Nb [Im-3m], Ta on Nb's site at the coherent twin boundary on (112), after sliding sideways from the ideal structure by RPBE on r2SCAN geometries (remark: not checked against measurements) → E_seg at the site nearest the fault plane, negative for binding -0.026 eV
GaAs [F-43m], Zn on Ga's site at the antiphase boundary on (110), after sliding sideways from the ideal structure, charge -1 by HSE06 on r2SCAN geometries (VASP) (remark: not checked against measurements) → E_seg at the site nearest the fault plane, negative for binding 0.270 eV, minimum segregation energy among sites near the fault, negative if attractive -0.054 eV
AlN [P63mc], Si on Al's site at the inversion domain boundary of the type IDB* on (10-10), charge +1 by HSE06 on r2SCAN geometries (remark: not checked against measurements) → E_seg at the site nearest the fault plane, negative for binding 0.034 eV, minimum segregation energy among sites near the fault, negative if attractive -0.096 eV
cubic zinc telluride [F-43m], Na interstitial at the (111) ISF, defect charge of +1 by HSE06 on r2SCAN geometries (remark: not checked against measurements) → minimum segregation energy over sites in the planar fault, for the side of the polar fault on which the defect has the lower energy, negative if bound to the fault -0.193 eV
IrAl [Pm-3m], V on Al's site at the antiphase boundary on (110), with a shift of 1/2[1-11], after sliding sideways from the ideal structure by PBEsol on r2SCAN geometries (remark: not checked against measurements; the guest's magnetic state differs between sites) → E_seg at the site nearest the fault plane, negative for binding -0.628 eV
cubic gallium phosphide [F-43m], As_Ga at the (111) CTB, rotational twin, charge state 0 by PBEsol on rescaled r2SCAN geometries (VASP) (remark: not checked against measurements) → E_seg at the site nearest the fault plane, negative for binding -0.051 eV, minimum segregation energy among sites near the fault, negative if attractive -0.137 eV
cubic gallium antimonide [F-43m], Na interstitial at a (110) APB, defect charge of +1 by PBEsol on rescaled r2SCAN geometries (VASP) (remark: not checked against measurements) → segregation energy at the lowest-energy site in the fault (negative = bound) 0.051 eV, minimum segregation energy among sites near the fault, negative if attractive -0.048 eV
hexagonal ruthenium [P6_3/mmc], Mg substituting for Ru at the I2 intrinsic stacking fault on (0001) by PBEsol on r2SCAN geometries (remark: not checked against measurements; the reference site may not be converged) → E_seg at the site nearest the fault plane, negative for binding -0.545 eV
cubic aluminum [Fm-3m], W_Al at the unstable stacking fault along the 1/6[11-2] slip path on (111) by RPBE on r2SCAN geometries (remark: not checked against measurements; the reference site may not be converged) → E_seg at the site nearest the fault plane, negative for binding 0.194 eV, minimum segregation energy among sites near the fault, negative if attractive -0.011 eV
cubic iridium [Fm-3m], Os_Ir at the unstable stacking fault along the 1/6[11-2] slip path on (111) by r2SCAN (remark: not checked against measurements) → E_seg at the site nearest the fault plane, negative for binding 0.091 eV, minimum segregation energy among sites near the fault, negative if attractive -0.065 eV, change in fault energy per 1% of sites, estimated for a dilute random solid solution 1.2 mJ/m²
hexagonal silicon carbide [P6_3mc], substitutional Zr on the Si site at the (4,2) single Shockley stacking fault on the (0001) plane, 6H polytype, Zhdanov stacking sequence running towards the silicon face, in the 0 charge state by PBEsol on r2SCAN geometries (remark: not checked against measurements) → E_seg at the site nearest the fault plane, negative for binding 0.161 eV, minimum segregation energy among sites near the fault, negative if attractive -0.012 eV
cubic indium arsenide [F-43m], Bi_As at the (111) CTB, rotational twin, charge state 0 by HSE06 on r2SCAN geometries (remark: not checked against measurements) → E_seg at the site nearest the fault plane, negative for binding -0.007 eV